SevenNet-l3i5 (machine-learned potential) predicts that tetragonal strontium zirconium trioxide (space group No. 127) has an energy relative to the Pm-3m structure of -35.49 meV/atom.

r²SCAN gives rhombohedral lead(II) zirconate (space group No. 160) an energy relative to the Pm-3m structure of -54.14 meV/atom.

SevenNet-0 (machine-learned potential) predicts that bcc elemental antimony has an energy relative to the Pm-3m structure of 212.7 meV/atom.

rSCAN predicts that tetragonal lead hafnium oxide (space group No. 87) (remark: doubtful: it includes the strain energy of another functional's geometry) has an energy relative to the Pm-3m structure of 40.50 meV/atom.

GGA-PBEsol predicts that orthorhombic caesium lead chloride (space group No. 62) has an energy relative to the Pm-3m structure of -9.70 meV/atom.

LAK predicts that hexagonal yttrium monoaluminate (remark: doubtful: it includes the strain energy of another functional's geometry) has an energy relative to the Pm-3m structure of -21.63 meV/atom.

revPBE gives cubic lead(II) titanate (space group No. 221) (started as Pmmm) an energy relative to the Pm-3m structure of 0.00 meV/atom.

r²SCAN predicts that orthorhombic potassium metaniobate (started as Pm) (remark: doubtful: it includes the strain energy of another functional's geometry) has an energy relative to the Pm-3m structure of -14.31 meV/atom.